Simulation summary

InO₇ScSi₂ [C2, monoclinic] was studied in DFT (r2SCAN), where its hole mass (harmonic mean over directions) equals 2.297 m_e.

dirubidium telluride [Fm3̄m, cubic] (using the Rb₂Se cell parameters) was studied in rSCAN (remark: doubtful), where its hole mass (harmonic mean over directions) equals 1.888 m_e.

Na4HI3 [Pm-3m] was studied in DFT (LDA) (remark: doubtful), where its hole mass (harmonic mean over directions) equals 1.826 m_e.

Within DFT-PBEsol, C₂SiTi [P3m1, trigonal] is found to have a hole mass (harmonic mean over directions) of 0.335 m_e, a shear modulus (Hill average) of 77.91 GPa, a Young's modulus (Hill average) of 204.3 GPa, an elastic constant C11 of 346.0 GPa and an elastic constant C12 of 131.2 GPa.

Within DFT (LDA), AlGaP₂ [P4̄m2, tetragonal] is found to have a hole mass (harmonic mean over directions) of 0.284 m_e.

rutile-type silicon(IV) oxide (uniaxial [110] strain of -2.4%) was studied in AM05, where its hole mass (harmonic mean over directions) equals 1.157 m_e.

Within PBEsol+D3(BJ), β-trilithium antimonide ([001], [110] shear strain component = +1.8%) is found to have a hole mass (harmonic mean over directions) of 0.271 m_e, an energy relative to the unstrained cell of 0.974 meV/atom and a shear stress of 1.087 GPa.

GaAl2PSb2 [Cm] was studied in DFT (r2SCAN), where its hole mass (harmonic mean over directions) equals 0.204 m_e.